Simulation summary

HSE06, with r2SCAN's spin-orbit correction run on Cd2BiBF4 [No. 5], wavelength: 580, thickness: 600, diameter: 10, bias: 0.5, gap: HSE06, bands: semilocal finished: calculated photodiode E_g = 1.28 eV
HSE06, with r2SCAN's spin-orbit correction run on Ga6GeAs4TeSe4 [No. 1], wavelength: 580, thickness: 500, diameter: 5, bias: 0, gap: HSE06, bands: semilocal finished: calculated photodiode E_g = 1.21 eV
HSE06, with r2SCAN's spin-orbit correction run on lithium metagallate [No. 92], wavelength: 193, thickness: 1200, diameter: 40, bias: 3, gap: HSE06, bands: semilocal finished: calculated photodiode E_g = 5.11 eV
HSE06, with r2SCAN's spin-orbit correction run on Ga2Ca2O5 [No. 62], wavelength: 248, thickness: 2000, diameter: 80, bias: 5, gap: HSE06, bands: semilocal finished: calculated photodiode E_g = 4.05 eV
HSE06, with a shift set by hand run on chalcopyrite CuBS2, wavelength: 355, thickness: 2000, diameter: 80, bias: 5, gap: HSE06, bands: semilocal, shift: 0.26 (remark: with an input set by hand) finished: calculated photodiode E_g = 3.02 eV
HSE06, with r2SCAN's spin-orbit correction run on ordered Ga0.5Al0.5N [No. 33] finished: calculated photodiode E_g = 4.44 eV
HSE06, with r2SCAN's spin-orbit correction run on BiAl3In2Sb4 [No. 160], wavelength: 940, thickness: 800, diameter: 10, bias: 2.8, gap: HSE06, bands: hse06 finished: calculated photodiode E_g = 0.70 eV
HSE06, with r2SCAN's spin-orbit correction run on zinc-blende gallium monoarsenide [No. 216], wavelength: 850, thickness: 600, diameter: 5, bias: 1.2, gap: HSE06, bands: hse06 finished: calculated photodiode E_g = 1.25 eV
G₀W₀@r2SCAN, with r2SCAN's spin-orbit correction run on Tl4Ge8S3 [R-3m], wavelength: 850, thickness: 1500, diameter: 20, bias: 2, gap: G0W0, bands: hse06 finished: calculated photodiode E_g = 0.69 eV
HSE06, with r2SCAN's spin-orbit correction run on Ca2ScIn2GaO8 [P21/m], wavelength: 193, thickness: 2000, diameter: 80, bias: 5, gap: HSE06, bands: semilocal finished: calculated photodiode E_g = 4.36 eV
HSE06, with r2SCAN's spin-orbit correction run on Ga6ZnSiAs8 [No. 216], wavelength: 850, thickness: 600, diameter: 5, bias: 1.2, gap: HSE06, bands: hse06 finished: calculated photodiode E_g = 0.56 eV
HSE06, without spin-orbit coupling run on wurtzite ZnS [P63mc], wavelength: 355, thickness: 2000, diameter: 50, bias: 3, gap: HSE06, bands: semilocal, hole mobility: 280 (remark: with an input set by hand) finished: calculated photodiode E_g = 3.53 eV